RPBE ΔSCF on r2SCAN+rVV10 geometries predicts that a C atom (in C9H15Pt; bonded to 3 H and Pt; C-Pt 2.05 Å) of the adsorbed product of the step Pt(MeCp)Me3 → C9H15Pt* + H* (Pt(MeCp)Me3 dissociates at a C-H bond of the ring's methyl) on clean (111) surface of iridium (coverage = 0.98/nm2) (remark: its lab check passed, but had no case like this; the product may have lower forms; a charge-transfer final state, so the main line may lie higher) has a core-level C 1s binding energy (from the Fermi level, calibrated to one measured line) of 284.11 eV.

B3LYP-D4/C-PCM with 12 explicit outer waters gives aqueous [TaF3(OH)2(H2O)] (octahedral, singlet) a mean bond length from Ta to F of 1.963 Å, a mean bond length from Ta to hydroxide of 1.906 Å, a mean bond length from Ta to water of 2.120 Å, a number of hydrogen bonds donated to the outer waters of 4 and a number of hydrogen bonds accepted from the outer waters of 3.

transition-state theory on rev-vdW-DF2//r2SCAN+rVV10 gives tricarbonyl(2,3-dimethylbutadiene)ruthenium adsorbed on a full inhibitor layer of (dimethylamino)trimethylsilane (bound by SiMe3(NMe2) + H* → SiC3H9* + C2H7N; 2.8 per nm²) on OH-terminated amorphous SiO$_2$ (4.1 OH nm⁻²) (1.45 nm² periodic slab, gas held at 10 Pa) (remark: not checked against measurements; one patch of a glass that a learned potential made; the slab has a lower form; with estimated vibrations) a log10 of the equilibrium fractional coverage by the intact molecule, ignoring reactions (250 °C) of -10.5.

ωB97M-V/SMD//B3LYP-D4 gives Si–C bond cleavage in the SiC or SiCO cluster model Si(OH)$_3$-CH$_2$SiH$_3$ by HF$_2$⁻ in aqueous solution (plus 4 explicit H2O, etchant conc. 1 M, proceeding associatively) (remark: this method missed its lab check; the change with temperature is unreliable) a Gibbs energy barrier at 80 °C (largest rise from the reactants or any minimum reached first) of 153.8 kJ/mol and a log10 of the Eyring rate per bond in s⁻¹ (80 °C, 1 mol/L of etchant) of -9.9.

ωB97M-V//ωB97X-D3(BJ) predicts that the gas-phase dissociative ionization e⁻ + Co(MeCp)H → CoH + MeCp⁺ + 2 e⁻ (remark: not checked against measurements; a ground state's spin is unsure) has a thermochemical threshold energy at 0 K of 11.11 eV.

HSE06 predicts that MgZn2-type CaCd$_2$ (r²SCAN geometry) has a product ρλ of resistivity and mean free path (constant mean free path, along a) of 19.1 ×10⁻¹⁶ Ω m², a product ρλ of resistivity and mean free path (constant mean free path, along c) of 19.2 ×10⁻¹⁶ Ω m² and a product ρλ of resistivity and mean free path (constant mean free path, from the conductivity's mean over directions) of 19.1 ×10⁻¹⁶ Ω m².

r2SCAN with half a core hole gives an O atom (neighbours Zn at 1.87 Å (which has 4 O), In at 2.06 Å (5 O), In at 2.13 Å (6 O)) in amorphous InGaZnO$_4$ with a low mass density of 5.53 g cm⁻³ (melt-quench model no. 2, without defects, 1 eV smearing, energy calibration from the experimental ZnO peak position) (remark: such values missed their lab check; a learned potential made the glass) an onset of the O K-edge absorption (where the cross-section reaches 0.25 Mb) of 531.49 eV, a centroid of the O K-edge absorption (over 528 to 548 eV) of 538.46 eV, a peak energy of the O K-edge absorption (1st of 3 peaks) of 534.2 eV, a peak energy of the O K-edge absorption (2nd of 3 peaks) of 537.4 eV and a peak energy of the O K-edge absorption (3rd of 3 peaks) of 539.4 eV.

r2SCAN + T-matrix and Boltzmann transport predicts that a Li-on-Al substitution in wurtzite AlN (defects of charge -2 at 1×10²⁰ cm⁻³, no scattering by free electrons or holes, mean over crystal directions) (remark: this method missed its lab check on dopants that give free carriers; the defect's scattering is probably a little low) has a lattice thermal conductivity at 200 K of 367 W/(m K), a lattice thermal conductivity at 400 K of 162 W/(m K) and a lattice thermal conductivity at 600 K of 106 W/(m K).

r2SCAN+rVV10 gives initially bare m-ZrO$_2$(-111) after adsorption of 6.8 HF/nm² (1.33 nm^2 surface supercell) (remark: a rebuilt layer, which a real surface needn't reach; from a provisional projection) a mean F-Zr ICOHP (added F bonded to 1 Zr) of -5.65 eV and a mean F-Zr bond order ICOBI (added F bonded to 1 Zr) of 0.69.

RPBE predicts that a 2-atom cobalt cluster supported on bare β-Mo$_2$N(001) (lowest-energy structure found, unreacted with the surface) (remark: the same calculation in r2SCAN+rVV10 missed its lab check; rests on an intact structure that is metastable against reacting with the surface; its magnetic state differs between methods) has a binding energy per atom against isolated adatoms (positive if bound) of -0.01 eV, an energy to detach one atom as an isolated adatom of -0.02 eV, an energy per atom relative to the bulk metal of 1.17 eV and a binding energy per atom against free atoms (positive if bound) of 3.18 eV.

PBEsol (partly with r2SCAN force constants) + T-matrix and Boltzmann transport predicts that a Mn-on-Mg substitution in MgO (Fm-3m, No. 225) (charge state +2, 3 unpaired electrons, free-carrier scattering neglected, defect concentration 1 × 10²⁰ cm⁻³) (remark: the same calculation in r2SCAN missed its lab check on dopants that give free carriers; the defect's scattering is probably a little low; leaves out scattering by the defect's spin or reorientation) has a mean phonon-defect scattering rate from the force-constant change alone (2 THz) of 0.11 ns⁻¹, a mean phonon-defect scattering rate from the force-constant change alone (3 THz) of 0.50 ns⁻¹, a mean phonon-defect scattering rate from the force-constant change alone (4 THz) of 1.6 ns⁻¹, a mean phonon-defect scattering rate from the force-constant change alone (6 THz) of 25 ns⁻¹, a mean phonon-defect scattering rate from the force-constant change alone (8 THz) of 80 ns⁻¹ and a mean phonon-defect scattering rate from the force-constant change alone (12 THz) of 150 ns⁻¹.

r2SCAN with HSE06 band edges gives interstitial Na in ferroelectric LiTaO3 (R3c) (in the growth that favours it most, with chemical potentials relative to the elements of -1.03 eV for Na) (remark: a lower state may be missing; the guest may have taken a host atom's site; not checked against measurements) a formation energy with Fermi level at valence band top (charge +1) of -3.11 eV and a formation energy with Fermi level in mid gap of -0.39 eV.